Compound & Case & Theory & Remark & Ionization potential [eV] \\
\hline
Ge$_2$SeTe & freestanding sheet & HSE & doubtful & 4.26 \\